Compound  Case  Theory  N↑ − N↓ summed over all Cl atoms [electrons]  N↑ − N↓ summed over all O atoms [electrons]  N↑ − N↓ summed over all Zr atoms [electrons]
m-zirconium oxide  vacancy-chlorine pair (Va_{O}–Cl_{O}), charge -2, spin 1/2, on the O site with 4 Zr at a mean 2.21 Å and the O site with 3 Zr at a mean 2.09 Å, about C1 symmetry  HSE06  0.01  0.26  0.73